Task: estimate the r²SCAN result for Ag2ZnIn2Se4S (space group Cm).
Answer: E_f -0.60 eV/atom

Task: estimate the r2SCAN+D3(BJ) result for WZrS2Se2 (space group P3m1).
Answer: E_f -1.07 eV/atom